Computed values

- Y3MoN5 (P-1, No. 2): r²SCAN net spin moment 0.00 μ_B/atom
- LiSiON (Pca2_1, No. 29): r²SCAN net spin moment 0.00 μ_B/atom
- Co2GaB (Pmm2, No. 25): r²SCAN net spin moment 0.03 μ_B/atom
- ScRu3Ge (P4/nmm, No. 129): r²SCAN net spin moment 0.00 μ_B/atom
- NaAgCuAuS2 (Cc): HSE net spin moment 0.00 μ_B/atom
- Ni3Fe3O8 (R-3m): r²SCAN net spin moment 0.00 μ_B/atom
- Mn3Co3Si2 (Pn-3m, No. 224): r²SCAN net spin moment 1.00 μ_B/atom
- BiCo2GaO5 (P-1, No. 2): r2SCAN+U+rVV10 net spin moment 0.00 μ_B/atom